DFT results

With PBEsol, we obtain for Fe<sub>5</sub>Co<sub>3</sub>Pd<sub>2</sub> in P4/mmm, #123 a lattice constant a of 2.731 Å, a c-axis lattice parameter of 15.96 Å, a ρ<sub>calc</sub> of 9.330 g/cc, a mean NN distance of 2.482 Å and a minimum nearest-neighbour distance of 2.396 Å.